First-principles data

When monoclinic TiSn3S6Se2 in Cm, #8 (biaxially strained by +2.4% in the (001) plane) is calculated with PBEsol, the volume is 24 Å³ per atom.